Calculated properties

compound & symmetry & case & method & remark & result \\
\hline
InF$_3$ (indium fluoride) & No. 221 & under biaxial strain of -1.2% in the (001) plane & GGA-PBEsol & - & energy relative to the unstrained cell 4.866 meV/atom; mean in-plane stress, positive in tension -3.264 GPa \\
Ti$_2$Ag & No. 139 & in the unit cell of Zr$_2$Ag & AM05 & - & mean Fermi velocity 3.123 10⁵ m/s \\
TaRhCo$_2$ & No. 123 & +1.5% biaxial (100) strain at constant perpendicular cell length & PET-OMat-S (machine-learned potential) & - & energy relative to the unstrained cell 8.970 meV/atom; mean in-plane stress, positive in tension 6.909 GPa \\
ScSbO$_4$ & No. 65 & strained +1.8% in shear between [001] and [010] & GGA-PBE & doubtful: the differences between the cells may be largely numerical noise or rounding & hole mass (harmonic mean over directions) 1.748 m_e \\